Simulation summary

Q: What does rev-vdW-DF2+SOC give for a sheet of rhombohedral CrCl3 [R-3] (1 layer)?
A: The net spin moment is 0.75 μ_B/atom.

Task: estimate the PET-MAD-S 1.6+D3(BJ) (machine-learned potential) result for monoclinic In2Te2S3 [C2/m] (remark: doubtful: the cell and its end members may not have kept one structure).
Answer: mixing enthalpy with respect to C2/m In2Te5 and C2/m In2S5 -17.72 meV/atom